Simulation summary

Calculations on WMo3S4Te4 (Pm) (biaxially strained by -1.5% in the (001) plane) with rev-vdW-DF2 yield an a of 5.677 Å, a lattice constant b of 3.294 Å, a c-axis length of 13.67 Å, a density of 7.211 g/cm3, a mean nearest-neighbour (NN) spacing of 2.511 Å and a shortest Mo–neighbor distance in the first coordination shell of 2.402 Å.
Calculations on TiCuAl2 (R3m) with EAM (force field) yield a bulk elastic modulus of 83 GPa.
With DFT-PBE, we obtain for Al2SnO5 (Pnma) a hole effective mass (harmonic mean over directions) of 4.296 m₀.
With DFT-PBE, we obtain for In2AlSb3 (P3m1) a lowest ω_opt(Γ) (< 0 if imaginary) of 23.40 1/cm.